Calculated properties

## MoCl5(ads) → MoCl4(ads) + Cl(ads) on Mo(110) at a NH precoverage of 5.3 nm⁻², 1.12 nm² cell
optB88-vdW//rev-vdW-DF2 results
remark: the same calculation in rev-vdW-DF2 missed its lab check on clean surfaces' barriers; the layer rearranges into a higher form than its reference, and a lower one may exist; further bonds break past the saddle
energy of the transition state relative to the gas-phase reactant: -5.76 eV